crystal  case  theory  remark  ²H quadrupole coupling constant C_Q [MHz]  η_Q
amorphous In-Ga-O with In:Ga = 1:2  H atom (of a hydroxyl; nearest O at 0.998 and 1.56 Å; its O has In at 2.14 Å (which has 5 O), In at 2.30 Å (5 O), Ga at 2.34 Å (6 O)) at interstitial H (charge -1; as a hydroxyl; nearest metals In at 2.5 Å, In at 2.5 Å, In at 2.5 Å, Ga at 2.9 Å and Ga at 3.1 Å)  LAK on r²SCAN geometries  such values missed their lab check, which had only other elements; a learned potential made the glass; metals trap two of the electrons, and in HSE06 such forms are almost never as stable as charge +1; includes a lasting rearrangement of the glass  0.183  0.12
amorphous InGaZnO_x (In/Ga/Zn molar ratio 2/1/2)  H atom (of a hydroxyl; nearest O at 0.978 and 1.99 Å; its O has Zn at 1.96 Å (which has 4 O), Zn at 1.96 Å (4 O), Zn at 2.19 Å (5 O)) at interstitial H (charge +1; as a hydroxyl; nearest metals Zn at 2.4 Å, Zn at 2.5 Å, Zn at 2.5 Å, In at 2.6 Å and In at 3.0 Å)  r2SCAN  such values missed their lab check, which had only other elements; a learned potential made the glass; includes a lasting rearrangement of the glass  0.256  0.07